Simulation summary

formula & space group & system & functional & E_f [eV] \\
\hline
PI3 & R-3 & neutral I vacancy, 32-atom cell, I-rich & SevenNet-l3i5+D3(BJ) (machine-learned potential) & 1.48 \\